First-principles data

FeB-type titanium monosilicide (space group Pnma, no. 62)
functional: LDA (VWN)
density of states within about 0.2 eV of the Fermi energy: 0.318 states/eV per atom

half-Heusler LuPtBi (space group F4̄3m, no. 216)
functional: GGA-PBE
remark: doubtful
density of states within about 0.2 eV of the Fermi energy: 0.050 states/eV per atom

TaNbC₂ (space group P4/mmm, no. 123), (110) face, 4.5 Å film
functional: GGA-PBEsol
density of states within about 0.2 eV of the Fermi energy: 0.393 states/eV per atom

Ti (titanium) (space group P6/mmm, no. 191), (0001) face, 10.3 Å film
functional: GGA-PBEsol
density of states within about 0.2 eV of the Fermi energy: 1.339 states/eV per atom